Computed values

Formula & Symmetry & System & Method & Remark & Result \\
\hline
SrMg₂Bi₂ intermetallic & I4/mmm, No. 139 & (001) biaxial strain, ε = +2% & QSGW & doubtful: the step to a band edge, which was taken from another method's bands, may not hold here & calculated band gap Eg 0.3 eV \\
titanium niobium sulfide (TiNb₃S₈) & C2/m, No. 12 & - & r2SCAN+D3(BJ) & - & D(E) averaged from about 0.4 eV below to about 0.4 eV above EF 0.500 states/eV per atom \\
BaB₂PbO₆ & R3̄, No. 148 & - & WC & - & CBM effective mass 0.82 mₑ \\
ordered Hg₀.₄Zn₀.₆S₀.₈Se₀.₂ & Imm2, No. 44 & - & r2SCAN+rVV10 & - & volume per atom 22 Å^3/atom \\
TiRuCuSn intermetallic & I4̄m2, No. 119 & - & PET-OMAD-S (machine-learned potential) & - & bulk modulus B 168 GPa \\
As₃PTe₆ & Cm, No. 8 & - & mBJ & doubtful & hole effective mass (harmonic mean over directions) 0.178 mₑ \\
MnP-type PdSi & - & (001) biaxial strain, ε = -3% & r2SCAN meta-GGA & - & lowest zone-center optical phonon frequency (negative if imaginary) 100.3 1/cm \\
InGa₅P₃Bi₃ & P3m1, No. 156 & - & r2SCAN meta-GGA & - & volume per atom 27 Å^3/atom \\
B2NP & Pmn21 & -1.5% uniaxial strain along [010] & DFT (PBEsol) & - & lowest zone-center optical phonon frequency (negative if imaginary) 206.6 1/cm; lattice thermal conductivity (κxx + κyy + κzz)/3 at 300 K 81.13 W m-1 K-1; directionally averaged lattice thermal conductivity at 300 K without isotope scattering 86.01 W m-1 K-1 \\
Pb2SnSTe2 & Imm2 & - & optPBE-vdW & - & volume per atom 32 Å^3/atom \\
strontium zinc oxide (Sr₃ZnO₄) & Cmmm, No. 65 & - & DFT (PBEsol) & - & volume per atom 15 Å^3/atom \\
ZnTlAlSeTe₃ & P1, No. 1 & - & r2SCAN meta-GGA & - & lowest zone-center optical phonon frequency (negative if imaginary) 49.87 1/cm \\
BaAg₂SiS₂Te₂ & C2, No. 5 & (001) biaxial strain, ε = +1.6% & r2SCAN meta-GGA & - & volume per atom 28 Å^3/atom \\
strontium telluride (SrTe₃) & P4/mbm, No. 127 & - & WC & - & calculated direct band gap 0.803 eV \\
Hf3TaC4 & P4/mmm & - & r2SCAN meta-GGA & - & D(E) averaged from about 0.2 eV below to about 0.2 eV above EF 0.176 states/eV per atom \\
Cu₂Al intermetallic & C2/m, No. 12 & keeping the Ag₂Al lattice & DFT (PBEsol) & - & D(E) averaged from about 0.2 eV below to about 0.2 eV above EF 0.338 states/eV per atom \\
TiV₂Cu intermetallic & F4̄3m, No. 216 & - & HSE06 hybrid DFT & doubtful: it includes the strain energy of another functional's geometry & ΔEf 0.2 eV per atom \\
Cs₂HgClBr₃ & Immm, No. 71 & (100) biaxial strain, ε = -0.5% & r2SCAN meta-GGA & - & lowest zone-center optical phonon frequency (negative if imaginary) 31.66 1/cm; direction-averaged optical dielectric constant 3.375; mean long-wavelength refractive index 1.837 \\
ordered In₀.₃₇₅Ga₀.₆₂₅Se₀.₆₂₅S₀.₃₇₅ & P3m1, No. 156 & (0001) biaxial strain, ε = +1.5% & DFT-LDA & - & energy difference ΔE with respect to the unstrained lattice 3.494 meV per atom; average of the two in-plane principal stresses (tension taken as positive) 1.515 GPa \\
iron manganese boride (FeMn₃B₂) & Fmm2, No. 42 & (001) biaxial strain, ε = +2% & DFT (PBEsol) & - & volume per atom 9 Å^3/atom \\
niobium platinum germanide (NbPt₂Ge₃) & Pm, No. 6 & - & DFT (PBEsol) & - & volume per atom 17 Å^3/atom \\
Y₃GeS₂ & P3̄m1, No. 164 & - & r2SCAN meta-GGA & - & ρ(300 K) 36 micro-ohm cm \\
AlW₃ intermetallic & P4/mmm, No. 123 & - & OFR2 & - & D(E) averaged from about 0.2 eV below to about 0.2 eV above EF 0.789 states/eV per atom; ⟨vF⟩ 4.731 10⁵ m/s \\
SrZn₂Ga intermetallic & R3̄m, No. 166 & - & DFT (PBEsol) & - & lowest zone-center optical phonon frequency (negative if imaginary) 34.08 1/cm \\